Simulation summary

compound  case  functional  remark  result
a-Si:H with C_H = 10 at.% (simulation cell: H₁₂Si₁₀₈)  one CH4 molecule  r2SCAN on r2SCAN+rVV10 geometries  not checked against measurements; a learned potential made the glass; in some cells a lower path may be missing, or what the saddle joins is unconfirmed, or the barrier is only a lower bound for its path, or one of the path's saddles is unconfirmed, so the barrier may be too low  median permeation barrier over 5 cells (highest point on the lowest-barrier path through the glass, relative to the free gas) 5.15 eV; migration barrier from the lowest-energy site to the highest saddle point on the most favorable path through the glass, median across 5 simulation cells 5.17 eV
amorphous silicon oxycarbide with 9% C and no H (modelled as Si42C10O64)  one NH3 molecule, at one cell's bottleneck, in a ring of 9 Si and 9 O atoms, centred 2.38 Å from the nearest atom of the undisturbed glass, closest contact H to O 2.22 Å  r2SCAN+rVV10  not checked against measurements; the glass is a bond-switching model; for the intact gas, which may also react with the glass  activation energy for permeation, from the gas phase to the top of the easiest path through the glass 0.23 eV; Ea for diffusion (highest transition state on the easiest route through the glass vs. the most stable site) 1.52 eV; zero-point energy correction to the permeation barrier 0.10 eV
organosilicate glass (SiCOH) with one methyl group to each Si (modelled as Si22C22O33H66)  one CH4 molecule, at one cell's bottleneck, centred 1.79 Å from the nearest atom of the undisturbed glass, closest contact H to O 2.25 Å  r2SCAN+rVV10  not checked against measurements; the glass is a bond-switching model; one of the path's saddles is unconfirmed, so the barrier may be too low; a lower path may be missing  activation energy for permeation, from the gas phase to the top of the easiest path through the glass 0.30 eV; Ea for diffusion (highest transition state on the easiest route through the glass vs. the most stable site) 0.59 eV; zero-point energy correction to the permeation barrier 0.08 eV
fluorine-doped silicate glass (SiOF) with 7 at% F (Si₃₆F₈O₆₈ supercell)  one Ar atom, diffusion bottleneck in a single cell, its center 2.44 Å from the closest atom of the guest-free glass, closest contact d(Ar–F) = 2.76 Å  r2SCAN+rVV10  not checked against measurements; the glass is a bond-switching model  activation energy for permeation, from the gas phase to the top of the easiest path through the glass 0.28 eV; Ea for diffusion (highest transition state on the easiest route through the glass vs. the most stable site) 0.52 eV; zero-point energy correction to the permeation barrier 0.02 eV
non-crystalline SiC hydrogenated to 42 at.% H (cell formula Si₄₀C₄₄H₆₀)  one CO2 molecule, diffusion bottleneck in a single cell, its center 1.55 Å from the closest atom of the guest-free glass, closest contact d(O–H) = 1.92 Å  rev-vdW-DF2 on r2SCAN+rVV10 geometries  not checked against measurements; the glass is a bond-switching model; for the intact gas, which may also react with the glass  activation energy for permeation, from the gas phase to the top of the easiest path through the glass 2.33 eV; Ea for diffusion (highest transition state on the easiest route through the glass vs. the most stable site) 1.69 eV
organosilicate glass (SiCOH) with two methyl groups to three Si (modelled as Si27C18O45H54)  one NO molecule, at one cell's bottleneck, centred 1.87 Å from the nearest atom of the undisturbed glass, closest contact O to H 2.32 Å  rev-vdW-DF2 on r2SCAN+rVV10 geometries  not checked against measurements; the glass is a bond-switching model; the search can miss sites where the gas takes an electron or reacts  activation energy for permeation, from the gas phase to the top of the easiest path through the glass 0.42 eV; Ea for diffusion (highest transition state on the easiest route through the glass vs. the most stable site) 0.63 eV
amorphous hydrogenated silicon carbonitride (a-SiCN:H) containing 21 at.% hydrogen (Si₄₆N₃₂C₂₆H₂₈ model)  one Kr atom, at the diffusion bottleneck of one supercell, ring containing 9 Si, 4 C and 5 N, centred 1.28 Å from the nearest atom of the undistorted network, closest approach Kr···H 2.17 Å  rev-vdW-DF2 on r2SCAN+rVV10 geometries  not checked against measurements; the glass is a bond-switching model  activation energy for permeation, from the gas phase to the top of the easiest path through the glass 3.56 eV; Ea for diffusion (highest transition state on the easiest route through the glass vs. the most stable site) 3.13 eV
Si₄O₅N₂ in non-crystalline form  one N2 molecule, at one cell's bottleneck, in a ring of 6 Si, 3 N and 3 O atoms, centred 2.06 Å from the nearest atom of the undisturbed glass, closest contact N to N 2.38 Å  r2SCAN on r2SCAN+rVV10 geometries  not checked against measurements; a learned potential made the glass  activation energy for permeation, from the gas phase to the top of the easiest path through the glass 2.96 eV; Ea for diffusion (highest transition state on the easiest route through the glass vs. the most stable site) 2.76 eV
HfSiO₄ in non-crystalline form  one Kr atom  r2SCAN+rVV10  not checked against measurements; a learned potential made the glass; in some cells the top is approximate, as no saddle converged  median permeation barrier over 5 cells (highest point on the lowest-barrier path through the glass, relative to the free gas) 2.66 eV; ZPE-corrected permeation barrier (highest point on the lowest-barrier path through the glass, relative to the free gas, median of 5 cells) 2.68 eV; migration barrier from the lowest-energy site to the highest saddle point on the most favorable path through the glass, median across 5 simulation cells 2.44 eV; median ZPE-corrected diffusion barrier over 5 cells, from the most stable site to the highest point of the easiest path through the amorphous network 2.44 eV
reduced-density amorphous SiO₂  one Ne atom, diffusion bottleneck in a single cell, its center 3.08 Å from the closest atom of the guest-free glass, closest contact d(Ne–O) = 3.08 Å  r2SCAN+rVV10  not checked against measurements; the glass is a bond-switching model; the barrier is only a lower bound for its path; a lower path may be missing; the top is approximate, as no saddle converged  activation energy for permeation, from the gas phase to the top of the easiest path through the glass -0.08 eV; Ea for diffusion (highest transition state on the easiest route through the glass vs. the most stable site) 0.06 eV; zero-point energy correction to the permeation barrier 0.01 eV
amorphous silicon nitride with 20 at.% incorporated H (SiN:H, simulated as Si₄₄N₆₂H₂₆)  one NH3 molecule, at the bottleneck of one simulation cell, in a ring of 9 Si and 9 N, centered 1.7 Å from the nearest atom of the unperturbed glass, shortest contact N–H 1.66 Å  rev-vdW-DF2 on r2SCAN+rVV10 geometries  not checked against measurements; the glass is a bond-switching model; for the intact gas, which may also react with the glass  activation energy for permeation, from the gas phase to the top of the easiest path through the glass 1.15 eV; Ea for diffusion (highest transition state on the easiest route through the glass vs. the most stable site) 1.88 eV
hydrogenated amorphous silicon carbonitride (SiCN:H) with 39% H (modelled as Si36N22C28H54)  one N2 molecule, at one cell's bottleneck, centred 2.04 Å from the nearest atom of the undisturbed glass, closest contact N to H 2.09 Å  r2SCAN+rVV10  not checked against measurements; the glass is a bond-switching model; the top is approximate, as no saddle converged  activation energy for permeation, from the gas phase to the top of the easiest path through the glass 0.45 eV; Ea for diffusion (highest transition state on the easiest route through the glass vs. the most stable site) 0.56 eV; zero-point energy correction to the permeation barrier 0.04 eV
amorphous Si₃₆O₇₅H₆ cell representing SiO₂ with one OH per six silicon atoms  one Xe atom, one cell's bottleneck, 10 Si/10 O ring, center 1.85 Å from nearest undisplaced glass atom, min. contact Xe–H 2.86 Å  PBE0-D3(BJ) on r2SCAN+rVV10 geometries  not checked against measurements; the glass is a bond-switching model  activation energy for permeation, from the gas phase to the top of the easiest path through the glass 2.54 eV; Ea for diffusion (highest transition state on the easiest route through the glass vs. the most stable site) 2.64 eV
carbon-doped oxide (SiCOH) with one CH3 for every three Si (amorphous Si₃₀C₁₀O₅₅H₃₀ model)  one CH4 molecule, one amorphous cell, at the diffusion path's bottleneck, nearest atom 1.53 Å from its center in the gas-free matrix, minimum penetrant–matrix distance H–H 2.12 Å  r2SCAN on r2SCAN+rVV10 geometries  not checked against measurements; the glass is a bond-switching model; a lower path may be missing  activation energy for permeation, from the gas phase to the top of the easiest path through the glass 0.92 eV; Ea for diffusion (highest transition state on the easiest route through the glass vs. the most stable site) 0.99 eV
Ta₂O₅ in non-crystalline form  one Ar atom, at the bottleneck of one simulation cell, within a ring of 5 Ta and 5 O, centered 0.56 Å from the nearest atom of the unperturbed glass, shortest contact Ar···O 2.55 Å  r2SCAN+rVV10  not checked against measurements; a learned potential made the glass; bonds of the glass change  activation energy for permeation, from the gas phase to the top of the easiest path through the glass 2.93 eV; Ea for diffusion (highest transition state on the easiest route through the glass vs. the most stable site) 2.69 eV; zero-point energy correction to the permeation barrier 0.04 eV
Si₃₂C₁₆O₄₈H₃₂ supercell representing OSG (SiCOH) with one CH₂ bridge per three oxygen bridges  one He atom, at the bottleneck of one simulation cell, within a ring of 7 Si and 7 O, centered 2.46 Å from the nearest atom of the unperturbed glass, shortest contact He···O 2.52 Å  r2SCAN+rVV10  not checked against measurements; the glass is a bond-switching model  activation energy for permeation, from the gas phase to the top of the easiest path through the glass 0.08 eV; Ea for diffusion (highest transition state on the easiest route through the glass vs. the most stable site) 0.11 eV; zero-point energy correction to the permeation barrier 0.03 eV
phosphosilicate glass (PSG) with P:Si = 1:8 (Si₃₂P₄O₇₄ model)  one NH3 molecule  r2SCAN on r2SCAN+rVV10 geometries  not checked against measurements; the glass is a bond-switching model; in some cells a lower path may be missing  median permeation barrier over 5 cells (highest point on the lowest-barrier path through the glass, relative to the free gas) 0.37 eV; migration barrier from the lowest-energy site to the highest saddle point on the most favorable path through the glass, median across 5 simulation cells 1.01 eV
hydrogenated amorphous carbon (a-C:H) with 36% H (modelled as C96H54)  one Ar atom, at one cell's bottleneck, centred 1.6 Å from the nearest atom of the undisturbed glass, closest contact Ar to H 2.04 Å  rev-vdW-DF2 on r2SCAN+rVV10 geometries  not checked against measurements; the glass is a bond-switching model  activation energy for permeation, from the gas phase to the top of the easiest path through the glass 2.41 eV; Ea for diffusion (highest transition state on the easiest route through the glass vs. the most stable site) 2.37 eV
a-SiO_x with x = 1.75 (simulation cell: Si₄₀O₇₀)  one Ar atom  r2SCAN on r2SCAN+rVV10 geometries  not checked against measurements; the glass is a bond-switching model  median permeation barrier over 5 cells (highest point on the lowest-barrier path through the glass, relative to the free gas) 1.39 eV; migration barrier from the lowest-energy site to the highest saddle point on the most favorable path through the glass, median across 5 simulation cells 1.48 eV
Nb₂O₅ in non-crystalline form  one Ar atom  rev-vdW-DF2 on r2SCAN+rVV10 geometries  not checked against measurements; a learned potential made the glass; in some cells the top is approximate, as no saddle converged  median permeation barrier over 5 cells (highest point on the lowest-barrier path through the glass, relative to the free gas) 2.30 eV; migration barrier from the lowest-energy site to the highest saddle point on the most favorable path through the glass, median across 5 simulation cells 2.19 eV
Si₃N₄ in non-crystalline form  one H2 molecule  r2SCAN on r2SCAN+rVV10 geometries  not checked against measurements; a learned potential made the glass; for the intact gas, which may also react with the glass; in some cells the gas reacts beyond the saddle  median permeation barrier over 5 cells (highest point on the lowest-barrier path through the glass, relative to the free gas) 2.85 eV; migration barrier from the lowest-energy site to the highest saddle point on the most favorable path through the glass, median across 5 simulation cells 2.71 eV
sp²-bonded amorphous BN  one Ne atom, at the bottleneck of one simulation cell, within a ring of 7 B and 7 N, centered 2.01 Å from the nearest atom of the unperturbed glass, shortest contact Ne···N 2.27 Å  rev-vdW-DF2 on r2SCAN+rVV10 geometries  not checked against measurements; the glass is a bond-switching model  activation energy for permeation, from the gas phase to the top of the easiest path through the glass 2.03 eV; Ea for diffusion (highest transition state on the easiest route through the glass vs. the most stable site) 2.18 eV
amorphous SiBCN with 8% H (modelled as Si28B24N54C8H10)  one CO2 molecule, at one cell's bottleneck, in a ring of 7 Si, 4 B, 1 C and 10 N atoms, centred 2.17 Å from the nearest atom of the undisturbed glass, closest contact O to H 2.05 Å  r2SCAN+rVV10  not checked against measurements; the glass is a bond-switching model; for the intact gas, which may also react with the glass  activation energy for permeation, from the gas phase to the top of the easiest path through the glass 0.80 eV; Ea for diffusion (highest transition state on the easiest route through the glass vs. the most stable site) 1.40 eV; zero-point energy correction to the permeation barrier 0.04 eV
ZrO₂ in non-crystalline form  one Ne atom, at the bottleneck of one simulation cell, within a ring of 4 Zr and 4 O, centered 1.56 Å from the nearest atom of the unperturbed glass, shortest contact Ne···O 2.07 Å  r2SCAN+rVV10  not checked against measurements; a learned potential made the glass  activation energy for permeation, from the gas phase to the top of the easiest path through the glass 2.54 eV; Ea for diffusion (highest transition state on the easiest route through the glass vs. the most stable site) 2.32 eV; zero-point energy correction to the permeation barrier 0.05 eV